Computed values

formula & symmetry & case & functional & remark & result \\
\hline
Ga$_{3}$LaO$_{6}$ & No. 15 & - & DFT-r2SCAN & - & density 6.09 g/cm³; cohesive energy 5.46 eV/atom \\
Mn3ZrS5 & Cm & - & r2SCAN+rVV10 & - & formation energy -1.28 eV/atom \\
CrMg$_{2}$N$_{4}$Ti & No. 12 & - & DFT-r2SCAN & - & volume 9.5 Å³/atom \\
calcium metaborate & No. 173 & (10$\bar{1}$0) facet & DFT-r2SCAN & - & surface energy 1.32 J/m2 \\
CoSiSm & No. 129 & - & DFT-r2SCAN & 4f moments left out & magnetic moment 0.00 μB/atom \\
Ni5P4 & P3m1 & (10-11) surface, no spin & DFT-r2SCAN & - & surface energy 0.84 J/m2 \\
MoRe2Os5C2 & P-6m2 & compare: mixture & LDA against the same mixture relaxed again & - & energy in LDA above the mixture of its competing phases 52 meV per atom \\
In$_{2}$NbO$_{3}$ & No. 1 & - & DFT-r2SCAN & - & formation energy -1.94 eV/atom \\
Hf$_{4}$LaMo$_{2}$ & No. 71 & - & DFT-r2SCAN & - & formation energy 0.13 eV/atom \\
FeRe2N3 & P4/mmm & no spin & DFT-r2SCAN & - & bulk modulus 365 GPa \\
O$_{7}$SiTa$_{2}$ & No. 66 & - & r2SCAN+rVV10 & - & volume 14.3 Å³/atom \\
Mg$_{2}$N$_{8}$Si$_{5}$ & No. 9 & - & diffusion Monte Carlo on cohesion (with LDA's fixed nodes, against r2SCAN) & - & correction by diffusion Monte Carlo to the cohesive energy 0.01 eV per atom \\
wurtzite beryllium oxide & No. 186 & - & AFQMC on cohesion (against r2SCAN) & - & correction by AFQMC to the cohesive energy -0.11 eV per atom \\
InO$_{5}$RuTi$_{2}$ & No. 14 & - & r2SCAN+U & - & magnetic moment 0.00 μB/atom \\
copper metasilicate & No. 51 & double counting: following, bands: r2scan, kelvin: 600 & r2SCAN+DMFT at 600 K with no U on the anions & - & magnetic ions' share of the states at the poorer edge of the gap by DMFT, taken as 0 if there is no gap or a wide band sets it 38 % \\
MgMnNiO$_{4}$ & No. 65 & (010) facet & r2SCAN+U & - & surface energy 1.23 J/m2 \\